{"formula": "AlZnIr2", "sg": "No. 123", "xc": "MACE-MPA-0 (machine-learned potential)", "c44 [GPa]": 126.6, "νH": 0.293, "isotropic aggregate VP [km/s]": 5.150, "polycrystalline transverse sound velocity [km/s]": 2.788, "θD^el [K]": 386.6}
{"formula": "YOCl", "sg": "R-3m", "case": "Te substituting for Cl, 1 in 8", "xc": "rVV10", "remark": "doubtful: differences from other cells or methods may come from unequal k-meshes, smearings or other settings", "maximum atom-resolved spin moment [μB]": 0.627}
{"formula": "Mg2HgZn2Te5", "sg": "Imm2", "xc": "HSE06", "lattice parameter a [Å]": 7.800, "unit-cell edge length b [Å]": 22.41, "length of lattice vector c [Å]": 4.488}
{"formula": "Bi2Sb2AsP3", "sg": "No. 8", "xc": "vdW-DF2", "remark": "doubtful: it includes the strain energy of another functional's geometry", "mixing energy relative to BiSbAs2 and BiSbP2 in the Pm structure [meV/atom]": -0.859}
{"formula": "Cd6Se4TeS", "sg": "No. 21", "xc": "PET-OMat-S (machine-learned potential)", "polycrystalline transverse sound velocity [km/s]": 1.676, "θD^el [K]": 180.1}
{"formula": "NbRu4CuAl4", "sg": "Amm2", "xc": "PBEsol", "minimum optical phonon frequency ω_min at the Γ point (imaginary modes negative) [cm⁻¹]": 92.39}
{"formula": "Zn2NbHf", "sg": "No. 123", "xc": "mBEEF", "density of states within about 0.4 eV of the Fermi energy [states/eV per atom]": 0.597}
{"formula": "Mo7Ag", "sg": "C2/m", "xc": "HISS", "density of states within about 0.4 eV of the Fermi energy [states/eV per atom]": 0.442}
{"formula": "cubic Zr3N4", "case": "Fe incorporated on the Zr sublattice, 1 in 12", "xc": "PBEsol", "remark": "doubtful: the moment doesn't fit the electron count, so bands are partly filled on this k-mesh", "net spin magnetisation per cell [μB]": 4.14, "maximum atom-resolved spin moment [μB]": 2.981}
{"formula": "SnGa2AuSr", "sg": "No. 44", "xc": "PET-MAD-S 1.6 (machine-learned potential)", "minimum optical phonon frequency ω_min at the Γ point (imaginary modes negative) [cm⁻¹]": 27.99}
{"formula": "AlCoHf", "sg": "No. 157", "case": "neutral Hf-on-Co antisite defect (9-fold site), 27-atom cell, from the pure elements", "xc": "PBEsol", "formation energy [eV]": 3.10}
{"formula": "Hf8Si(100) surface", "sg": "No. 139", "case": "18.6 Å film", "xc": "r²SCAN+SOC", "work function [eV]": 3.61}